{"formula": "SrCuAs", "sg": "P-6m2", "xc": "r2SCAN", "C33 [GPa]": 107.5, "C44 [GPa]": 32.59, "Poisson's ratio (Hill)": 0.225, "longitudinal sound speed in the polycrystalline material [km s⁻¹]": 4.669, "transverse wave speed c_T in a polycrystalline solid [km s⁻¹]": 2.780, "elastic-constant Debye temperature T_D [K]": 324.8}
{"formula": "AgPd3Au2Sn8", "sg": "Pm", "xc": "r2SCAN", "ρ_calc [g/cm³]": 9.353, "mean nearest-neighbour (NN) spacing [angstrom]": 2.759, "lattice constant a [angstrom]": 7.638, "cell length b [angstrom]": 4.384, "c-axis lattice parameter [angstrom]": 9.732, "angle β between the conventional lattice vectors a and c [deg]": 105.3}
{"formula": "Ca2Au4SO7", "sg": "P1", "case": "middle pair", "xc": "optB86b-vdW", "remark": "doubtful: it includes the strain energy of another functional's geometry", "binding energy E_b of the defect pair (negative for attraction) [eV]": -0.047}
{"formula": "Gd2Pd6In", "sg": "P-3m1", "xc": "r2SCAN", "net spin moment [μB per atom]": 1.60}